First-principles data

formula; space group; theory; lowest optical phonon at the zone centre (negative if imaginary) [cm⁻¹]
GeNiSi; F-43m; DFT-PBE; 199.5